Simulation summary

Hf₃SnSe₃S₅ (Cm) by LDA (remark: doubtful: it includes the strain energy of another functional's geometry) -> mixing energy relative to Sn₄Se₃S₅ and Hf₄Se₃S₅ in the Cm structure 54.46 meV atom⁻¹